| formula | space group | system | method | remark | γ_surf [J/m^2] |
|---|---|---|---|---|---|
| Pd4Au5 | I4/mmm | (100) surface, 12.8 Å film | EAM (force field) | - | 1.41 |
| (100) Mg2CuInS4 surface | I-42m, no. 121 | 5.6-Å-thick slab | r2SCAN | - | 1.13 |
| (110) Cr5Ir surface | P4/mmm, no. 123 | 8.0-Å-thick slab | optB88-vdW | doubtful: it includes the strain energy of another functional's geometry | 3.12 |
| (100) MnZn2N3 surface | Cmc21, no. 36 | 14.1-Å-thick slab | r2SCAN | not the ground state | 1.19 |